{"formula": "amorphous In-Ga-O with In:Ga = 3:1", "case": "In atom (bonded to 5 O; to 6 O without the defect; 3.58 Å from the defect) at an O vacancy (charge 0; the missing O was bonded to 4 In; nearest metals In at 1.9 Å, In at 2.1 Å, In at 2.3 Å, In at 3.0 Å and Ga at 3.2 Å)", "xc": "LAK on r2SCAN geometries", "remark": "such values missed their lab check, which had only other elements; a learned potential made the glass; it may ionize in a larger cell", "¹¹⁵In quadrupolar coupling constant C_Q [MHz]": 260}
{"formula": "amorphous 3:1:1 indium-gallium-zinc oxide", "case": "In atom (neighbours O at 2.02, 2.03, 2.09 and 2.16 Å; nearest metal In at 3.23 Å; 2.1 Å from the defect) at an O vacancy (charge +2; the missing O was bonded to 3 In; nearest metals In at 2.1 Å, In at 2.2 Å, In at 2.3 Å, In at 3.2 Å and In at 3.3 Å)", "xc": "LAK on r2SCAN geometries", "remark": "such values missed their lab check, which had only other elements; a learned potential made the glass", "¹¹⁵In quadrupolar coupling constant C_Q [MHz]": 309, "electric field gradient asymmetry parameter": 0.67}
{"formula": "amorphous 3:1:2 indium-gallium-zinc oxide", "case": "In atom (bonded to 5 O; to 6 O without the defect; 2.10 Å from the defect) at an O vacancy (charge 0; the missing O was bonded to 3 In; nearest metals In at 1.8 Å, In at 1.8 Å, In at 2.1 Å, Ga at 3.6 Å and Zn at 3.7 Å)", "xc": "HSE06 on r2SCAN geometries", "remark": "such values missed their lab check, which had only other elements; a learned potential made the glass", "¹¹⁵In quadrupolar coupling constant C_Q [MHz]": -174}
{"formula": "amorphous In-Ga-Zn oxide (In:Ga:Zn = 10:1:1)", "case": "In atom (with a share of the trapped electrons; neighbours O at 2.14, 2.14, 2.15 and 2.16 Å; nearest metal In at 3.13 Å; 1.84 Å from the defect) at an O vacancy (charge 0; the missing O was bonded to 3 In; nearest metals In at 1.8 Å, In at 2.3 Å, In at 2.3 Å, In at 3.1 Å and In at 3.6 Å)", "xc": "LAK on r2SCAN geometries", "remark": "such values missed their lab check, which had only other elements; a learned potential made the glass; it may ionize in a larger cell", "¹¹⁵In quadrupolar coupling constant C_Q [MHz]": 236, "electric field gradient asymmetry parameter": 0.59}
{"formula": "melt-quenched amorphous InGaZnO4 (quench rate 3 K/ps)", "case": "In atom (with a share of the trapped electrons; neighbours O at 2.09, 2.22, 2.32 and 2.33 Å; nearest metal Zn at 2.49 Å; 3.37 Å from the defect) at interstitial H (charge -1; as a hydroxyl; nearest metals Ga at 2.3 Å, Zn at 2.5 Å, Zn at 2.6 Å, In at 3.0 Å and Zn at 3.1 Å)", "xc": "HSE06 on r2SCAN geometries", "remark": "such values missed their lab check, which had only other elements; a learned potential made the glass; it may ionize in a larger cell; metals trap two of the electrons, and in HSE06 such forms are almost never as stable as charge +1", "¹¹⁵In quadrupolar coupling constant C_Q [MHz]": -526, "electric field gradient asymmetry parameter": 0.47}
{"formula": "amorphous In-Zn-O with In:Zn = 1:3", "case": "In atom (bonded to 6 O; 3.32 Å from the defect) at an O vacancy (charge 0; the missing O was bonded to 1 In and 3 Zn; nearest metals Zn at 1.7 Å, Zn at 1.8 Å, In at 2.0 Å, Zn at 2.4 Å and In at 3.3 Å)", "xc": "LAK on r2SCAN geometries", "remark": "such values missed their lab check, which had only other elements; a learned potential made the glass; the sign means little, as η is near 1", "¹¹⁵In quadrupolar coupling constant C_Q [MHz]": 138}
{"formula": "amorphous In-Zn-O with In:Zn = 1:5", "case": "In atom (bonded to 5 O; 2.68 Å from the defect) at interstitial H (charge -1; as H on metal; nearest metals Zn at 1.7 Å, Zn at 1.7 Å, In at 2.7 Å, In at 3.0 Å and Zn at 3.0 Å)", "xc": "r²SCAN", "remark": "such values missed their lab check, which had only other elements; a learned potential made the glass; usually not the lowest form at this charge", "¹¹⁵In quadrupolar coupling constant C_Q [MHz]": 293, "electric field gradient asymmetry parameter": 0.35}
{"formula": "amorphous-phase In2O3", "case": "In atom (bonded to 5 O; 3.85 Å from the defect) at an O vacancy (charge 0; the missing O was bonded to 3 In; nearest metals In at 1.5 Å, In at 2.0 Å, In at 2.3 Å, In at 3.4 Å and In at 3.6 Å)", "xc": "r²SCAN", "remark": "such values missed their lab check, which had only other elements; a learned potential made the glass; it may ionize in a larger cell", "¹¹⁵In quadrupolar coupling constant C_Q [MHz]": -265, "electric field gradient asymmetry parameter": 0.27}
{"formula": "amorphous 2:1:1 indium-gallium-zinc oxide", "case": "In atom (bonded to 6 O at 2.15 to 2.23 Å), pristine, quenched model 1", "xc": "r2SCAN with semicore states", "remark": "such values missed their lab check, which had only other elements; a learned potential made the glass; the sign means little, as η is near 1", "¹¹⁵In quadrupolar coupling constant C_Q [MHz]": -69}
{"formula": "amorphous 4:1:1 indium-gallium-zinc oxide", "case": "In atom (bonded to 5 O; to 6 O without the defect; 2.36 Å from the defect) at an O vacancy (charge +2; the missing O was bonded to 3 In and 1 Zn; nearest metals In at 2.4 Å, In at 2.4 Å, In at 2.5 Å, Zn at 2.5 Å and Zn at 3.2 Å)", "xc": "HSE06 on r2SCAN geometries", "remark": "such values missed their lab check, which had only other elements; a learned potential made the glass", "¹¹⁵In quadrupolar coupling constant C_Q [MHz]": 298}
{"formula": "amorphous 1:2:1 indium-gallium-zinc oxide", "case": "In atom (bonded to 6 O; 3.78 Å from the defect) at an O vacancy holding one H (charge +1; as H on metal; the missing O was bonded to 1 In, 2 Ga and 1 Zn; nearest metals Ga at 1.8 Å, In at 2.0 Å, Ga at 2.5 Å, Zn at 2.6 Å and Ga at 3.7 Å)", "xc": "HSE06 on r2SCAN geometries", "remark": "such values missed their lab check, which had only other elements; a learned potential made the glass", "¹¹⁵In quadrupolar coupling constant C_Q [MHz]": -437}
{"formula": "amorphous In-Ga-O with In:Ga = 1:1", "case": "In atom (neighbours O at 2.10, 2.16, 2.20, 2.22 and 2.57 Å; H at 1.91 Å; nearest metal In at 3.22 Å; 1.91 Å from the defect) at an O vacancy holding one H (charge +1; as H on metal; the missing O was bonded to 4 In; nearest metals In at 2.2 Å, In at 2.3 Å, In at 2.4 Å, In at 2.5 Å and In at 3.7 Å)", "xc": "HSE06 on r2SCAN geometries", "remark": "such values missed their lab check, which had only other elements; a learned potential made the glass", "¹¹⁵In quadrupolar coupling constant C_Q [MHz]": 298, "electric field gradient asymmetry parameter": 0.30}
{"formula": "amorphous In-Ga-Zn oxide (In:Ga:Zn = 1:3:2)", "case": "In atom (neighbours O at 2.18, 2.24 and 2.29 Å; H at 1.86 Å; nearest metal Zn at 2.68 Å; 1.86 Å from the defect) at an O vacancy holding one H (charge -1; as H on metal; the missing O was bonded to 2 In, 1 Ga and 1 Zn; nearest metals In at 2.0 Å, In at 2.2 Å, Ga at 2.2 Å, Zn at 2.3 Å and Ga at 3.5 Å)", "xc": "HSE06 on r2SCAN geometries", "remark": "such values missed their lab check, which had only other elements; a learned potential made the glass; metals trap two of the electrons, and in HSE06 such forms are almost never as stable as charge +1", "¹¹⁵In quadrupolar coupling constant C_Q [MHz]": 206, "electric field gradient asymmetry parameter": 0.68}
{"formula": "amorphous In-Ga-Zn oxide (In:Ga:Zn = 2:3:1)", "case": "In atom (bonded to 5 O and 1 H; to 5 O without the defect; 1.99 Å from the defect) at interstitial H (charge -1; as H on metal; nearest metals Ga at 1.8 Å, In at 2.0 Å, Ga at 2.8 Å, Ga at 3.0 Å and Ga at 3.2 Å)", "xc": "LAK on r2SCAN geometries", "remark": "such values missed their lab check, which had only other elements; a learned potential made the glass; usually not the lowest form at this charge", "¹¹⁵In quadrupolar coupling constant C_Q [MHz]": 236}
{"formula": "amorphous In-Ga-Zn oxide (In:Ga:Zn = 4:2:3)", "case": "In atom (bonded to 4 O; to 5 O without the defect; 3.24 Å from the defect) at an O vacancy holding two H (charge +2; as one H on metal and a hydroxyl; the missing O was bonded to 1 In, 1 Ga and 2 Zn; nearest metals Ga at 1.8 Å, Zn at 2.1 Å, In at 2.5 Å, Zn at 2.9 Å and Zn at 3.5 Å)", "xc": "HSE06 on r2SCAN geometries", "remark": "such values missed their lab check, which had only other elements; a learned potential made the glass", "¹¹⁵In quadrupolar coupling constant C_Q [MHz]": 270}
{"formula": "amorphous 2:2:1 indium-gallium-zinc oxide", "case": "In atom (bonded to 6 O; to 5 O without the defect; 3.00 Å from the defect) at interstitial H (charge -1; as a hydroxyl; nearest metals In at 2.6 Å, Ga at 2.7 Å, In at 2.8 Å, In at 2.9 Å and In at 2.9 Å)", "xc": "LAK on r2SCAN geometries", "remark": "such values missed their lab check, which had only other elements; a learned potential made the glass; the structure isn't a minimum in HSE06; metals trap two of the electrons, and in HSE06 such forms are almost never as stable as charge +1; includes a lasting rearrangement of the glass", "¹¹⁵In quadrupolar coupling constant C_Q [MHz]": 186}